Calculated properties

crystal	space group	system	theory	result
hexagonal As1 Fe1 Ti1	P-62m	-	optB88-vdW	density of states within about 0.4 eV of the Fermi level 0.837 states/eV per atom
NbPt3	P21/m	Mn substituting for Pt (site 1 of 4), 8.33% Mn	r2SCAN+rVV10	density of states within about 0.4 eV of the Fermi level 0.480 states/eV per atom; spin polarisation near the Fermi level -14.53 %; net spin moment of the cell 3.355 μB; largest spin moment on one atom 3.844 μB